{"compound": "the aqueous cleavage of the Si-Si bond of Si(OH)3-SiH3 (a cluster model of silicon) by HF2⁻", "system": "6 further explicit waters, etchant at 1 mol/L, associative path", "method": "r2SCAN-D4/SMD//B3LYP-D4", "remark": "this method missed its lab check", "overall free-energy barrier ΔG‡ (25 °C, largest climb from the reactants or any earlier minimum) [kJ/mol]": 58.7, "log10(k_Eyring/s⁻¹) per bond at 25 °C with 1 mol/L etchant": 2.5}